Computed values

Crystal & Case & Method & Remark & Result \\
\hline
model SiOCH: methylated a-SiO$_2$, 2.8 Si-CH$_3$ nm⁻², 1.4 OH nm⁻² & reaction HexSH → C6H13S* + H* (by S-H scission, opening one of the surface's Si-O bonds; HexSH = hexanethiol), 1.45 nm² cell, gas at 10 Pa & transition-state theory on rev-vdW-DF2//r2SCAN+rVV10 & this method missed its lab check on sticking probabilities; one patch of a glass that a learned potential made; the slab may have a lower form; with estimated vibrations & log10 of the rate constant of the reaction from the adsorbed state in s⁻¹ (250 °C) -5.1 \\
amorphous Si$_3$N$_4$ with surface densities of 4.3 NH$_2$ and 4.3 NH per nm² & reaction N-[C2H6ClSi]* + Ru(EtCp)2 → N-Ru(EtCp)* + [C2H6ClSi]EtCp (Ru(EtCp)2 = bis(ethylcyclopentadienyl)ruthenium) at a full inhibitor layer of dichlorodimethylsilane (bound by SiMe2Cl2 + H* → SiC2H6Cl* + HCl; 2.6 per nm²), 1.16 nm² cell, gas at 10 Pa & transition-state theory on optB88-vdW//r2SCAN+rVV10 & not checked against measurements; from a constrained structure, not a true saddle; its edge-sharing tetrahedra may be unusually reactive; one patch of a glass that a learned potential made; the slab has a lower form; with estimated vibrations & log10 of the rate constant of the reaction from the adsorbed state in s⁻¹ (250 °C) -46.4 \\
amorphous Al$_2$O$_3$ with 7.2 OH per 100 Å² of surface & reaction MoCl5 → MoCl4* + Cl* at a full inhibitor layer of methanesulfonic acid (bound by MeSO3H + OH* → CH3SO3* + H2O; 3.6 per nm²), 1.11 nm² cell, gas at 10 Pa & transition-state theory on rev-vdW-DF2//r2SCAN+rVV10 & not checked against measurements; one patch of a glass that a learned potential made; the slab has a lower form; with estimated vibrations & log10 of the rate constant of the reaction from the adsorbed state in s⁻¹ (400 °C) -7.2 \\
clean ruthenium (0001) surface & reaction Hf(MeCp)2Me(OMe) → Hf(MeCp)2(OMe)* + Me* (Hf(MeCp)2Me(OMe) = methoxo(methyl)bis(methylcyclopentadienyl)hafnium) at a full inhibitor layer of acetic acid (bound by AcOH → C2H3O2* + ½ H2; 7.6 per nm²), 1.57 nm² cell, gas at 10 Pa & transition-state theory on optB88-vdW//r2SCAN+rVV10 & not checked against measurements; a surface atom is drawn up, over an unknown barrier; from a constrained structure, not a true saddle; with estimated vibrations & log10 of the rate constant of the reaction from the adsorbed state in s⁻¹ (250 °C) -38.4 \\
amorphous HfO$_2$ with 6.7 OH per 100 Å² of surface & reaction [C5H7O2]* + MoCl5 → Cl* + [C5H7O2]MoCl4* at a full inhibitor layer of acetylacetone (enol) (bound by Hacac + OH* → C5H7O2* + H2O; 3.3 per nm²), less one molecule per cell,, 1.19 nm² cell, gas at 10 Pa & transition-state theory on HSE06-D3(BJ)//r2SCAN+rVV10 & not checked against measurements; its electronic state is in doubt; one patch of a glass that a learned potential made; with estimated vibrations & log10 of the rate constant of the reaction from the adsorbed state in s⁻¹ (400 °C) 5.8 \\
clean copper (111) surface & reaction Si2Cl6 → Si2Cl5* + Cl* at a full inhibitor layer of butanethiol (bound by BuSH → C4H9S* + ½ H2; 6.1 per nm²), 1.48 nm² cell, gas at 10 Pa & transition-state theory on optB88-vdW//r2SCAN+rVV10 & not checked against measurements; a surface atom is drawn up, over an unknown barrier; from a constrained structure, not a true saddle; its electronic state is in doubt; with estimated vibrations & log10 of the rate constant of the reaction from the adsorbed state in s⁻¹ (400 °C) -22.4 \\
H-passivated Si(100)-2×1 with each dimer atom bonded to one H & reaction Si-H* + aniline → Si-NHPh* + H2, 1.18 nm² cell, gas at 10 Pa & transition-state theory on ωB97M-V//r2SCAN+rVV10 & r2SCAN+rVV10 missed its lab check on sticking probabilities; a lower path may exist; with estimated vibrations & log10 of the rate constant of the reaction from the adsorbed state in s⁻¹ (250 °C) -5.6 \\
bare W(110) & reaction AlMe2(OiPr) → AlC4H10O* + CH3* (AlMe2(OiPr) = isopropoxodimethylaluminium) at a full inhibitor layer of acetic acid (bound by AcOH → C2H3O2* + ½ H2; 7.4 per nm²), 1.48 nm² cell, gas at 10 Pa & transition-state theory on rev-vdW-DF2//r2SCAN+rVV10 & not checked against measurements; from a constrained structure, not a true saddle; with estimated vibrations & log10 of the rate constant of the reaction from the adsorbed state in s⁻¹ (250 °C) -60.4 \\